ZrVRu₂ in Fm3̄m by r2SCAN meta-GGA → formation energy per atom -0.41 eV per atom
C₂₁H₄₈N₃NaZn in P1 by r2SCAN+rVV10 → occupation n_1s per H atom 0.7, occupied H 1s band centre relative to the VBM -6.16 eV
K₂PbUBr₈ in P2/m by r2SCAN+U → atomic volume 39.7 Å³ per atom
KNaGa₂Br₈ in R3̄ by HSE06 hybrid DFT → theoretical direct band gap 4.76 eV, theoretical band gap in the presence of spin-orbit coupling 4.60 eV, theoretical Eg^dir (with SOC) 4.60 eV
C₁₀H₁₈CuN₂O₈ in P2₁/c by r2SCAN+rVV10 shifted to the HSE06 gap → refractive index at 589 nm nearly normal to the bc plane 1.52, refractive index (589 nm, 10° from c) 1.76, refractive index for 589 nm light polarised parallel to the b-axis 1.78
MgNiCuGa in F4̄3m by r2SCAN meta-GGA → absorption cross section per unit volume of a small sphere in water from 400 to 700 nm 17 μm²/μm³, absorption cross section per unit volume of a small sphere in water from 700 to 1350 nm 7.1 μm²/μm³
Sc6Ga2Al in P-62m by r2SCAN meta-GGA → imaginary part of the interband dielectric function at 0.5 eV 39, imaginary part of the interband dielectric function at 0.75 eV 21, imaginary part of the interband dielectric function at 1 eV 19, imaginary part of the interband dielectric function at 1.25 eV 29, imaginary part of the interband dielectric function at 1.5 eV 24, imaginary part of the interband dielectric function at 2 eV 16
NaCeOsH6 in F-43m by r2SCAN shifted to the HSE06 gap → absorption threshold for vertical transitions at α = 10 μm⁻¹ 3.42 eV, direct optical absorption coefficient α at λ = 589 nm 0.00 per μm, ideal solar cell efficiency for a 0.5 μm thick absorber with direct absorption only 1.0 %
Lu₅Pb₃ in P6₃/mcm by r2SCAN meta-GGA → ωp 1.75 eV, rms band velocity at the Fermi level 2.50 ×10⁵ m/s, ρλ 45.1 ×10⁻¹⁶ Ω m², minimum unscreened plasma frequency 1.54 eV, ωp,max 2.10 eV, ρ0λ along the best axis 31.1 ×10⁻¹⁶ Ω m²
Y₅Rh₂ in C2/c by r2SCAN meta-GGA → magnetization M 0.04 μB/atom
Ge4SbTe5 in Immm by r2SCAN+rVV10 → distance between the nearest germanium and tellurium atoms 2.93 Å, distance between the nearest antimony and tellurium atoms 3.00 Å
MgRhIrO6 in P-31c by r2SCAN meta-GGA → formation energy per atom -1.22 eV per atom